## orthorhombic AgZn4 in Immm, #71, (001) face, 13.6 Å slab
DFT-r2SCAN results
WF: 4.12 eV

## MgTiZn2, (110) film, about 9 Å thick
DFT-PBEsol results
WF: 4.42 eV

## orthorhombic Mg6Sn5Bi in Immm, #71, (001) face, 21.7 Å slab
DFT (LDA) results
WF: 4.08 eV

## tetragonal Ba3LaO4 in I4/mmm, #139, (100) face, 10.7 Å slab
DFT-r2SCAN results
WF: 2.58 eV